DFT results

crystal, system, theory, remark, result
bare hexagonal La2O3(0001) surface, "F atom (bonded to Mo; one of 3 alike) of intact adsorbed MoF6, adsorption density 0.83 nm⁻²", PBEsol ΔSCF on r2SCAN+rVV10 geometries, "not checked against measurements; partly dissociated, with a bond stretched by over 18%; at best metastable, as a reacted form is lower; a bond of the surface opens; a little less sure, as it converged slowly", F 1s XPS chemical shift referenced to the F atom bonded to Mo in the free MoF6 molecule -3.66 eV
non-crystalline HfO2 carrying 6.7 fluorine atoms per nm² of surface, "F atom (in ClF; bonded to Cl, and to Hf of the surface) of reacted ClF3 (split into ClF2 (on Hf) and F (on Hf)), adsorption density 0.84 nm⁻²", r2SCAN ΔSCF on r2SCAN+rVV10 geometries, "not checked against measurements; one small patch, and a learned potential made the glass; the surface is metastable, as it has a lower form; other products may be lower; less sure, as electrons probably drifted into a level that the hole pulls down", "F 1s chemical shift referenced to gas-phase ClF3, mean of 3 F bonded to Cl -2.18 eV; final-state effect on the F 1s BE shift, referenced to F bonded to Cl in the gas-phase ClF3 molecule (average of 3 such atoms) -1.76 eV"
"bare (010) surface of NiSi (space group Pnma, b < a and b < c)", "F atom (bonded to Ta, and to Ni of the surface) of intact adsorbed TaF5, adsorption density 0.89 nm⁻²", r2SCAN ΔSCF on r2SCAN+rVV10 geometries, "not checked against measurements; the thin slab distorts; the surface is metastable, as it has a lower form; partly dissociated, with a bond stretched by over 18%; at best metastable, as a reacted form is lower", "ΔEB(F 1s) + Φ(adsorbate-free surface), relative to the average over 5 F bonded to Ta in gaseous TaF5 -3.36 eV; initial-state part of the F 1s shift (relative to F bonded to Ta in gaseous TaF5, a mean over 5 such atoms, after adding the adsorbate-free surface's work function) -0.55 eV; final-state (screening) part of the F 1s shift (relative to F bonded to Ta in gaseous TaF5, a mean over 5 such atoms, after adding the adsorbate-free surface's work function) -2.81 eV"
clean Al(111), "F atom (in F4Mo; bonded to Mo, and to Al of the surface; one of 3 alike) of reacted MoF6 (split into F4Mo (on Al) and 2 × F (on Al)), adsorption density 0.91 nm⁻²", RPBE ΔSCF on r2SCAN+rVV10 geometries, not checked against measurements; other products may be lower, "F 1s BE shift (after adding the work function of the surface without adsorbates, reference: F attached to Mo in MoF6 vapor) -3.89 eV"
bare Mo(110), "F atom (bonded to 3 Mo of the surface; one of 2 alike) of reacted hexafluorobutadiene (split into C4F4 (on Mo) and 2 × F (on Mo)), coverage 0.89 per nm²", RPBE ΔSCF on r2SCAN+rVV10 geometries, not checked against measurements; other products may be lower, "core-level F 1s binding-energy shift (relative to F bonded to C in gaseous C4F6, a weighted mean over 6 such atoms, after adding the adsorbate-free surface's work function) -5.06 eV"
hafnon (HfSiO4), "fluorine substitutional on oxygen complexed with a phosphorus substitutional on silicon (F_O–P_Si), charge 0, atom: F with 2 Hf at 2.06 to 2.20 Å and 2 O at 2.38 to 2.46 Å, part of the defect", PBEsol ΔSCF on r2SCAN geometries, "such values missed their lab check, which had only other elements", F 1s binding energy minus that of fluorine substituting for oxygen in charge state +1 -3.10 eV
bare MgO(100) surface, "F atom (bonded to B) of intact adsorbed BF3, adsorption density 0.71 nm⁻²", PBEsol ΔSCF on r2SCAN+rVV10 geometries, not checked against measurements, F 1s XPS chemical shift referenced to the F atom bonded to B in the free BF3 molecule -3.97 eV
"bare Si(100), with buckled dimers (p(2×2))", "F atom (bonded to Si of the surface; one of 3 alike) of reacted SF4 (split into FS (on Si) and 3 × F (on Si)), coverage 0.85 per nm²", PBEsol ΔSCF on r2SCAN+rVV10 geometries, not checked against measurements; other products may be lower, "F 1s chemical shift referenced to gas-phase SF4, mean of 4 F bonded to S -3.57 eV"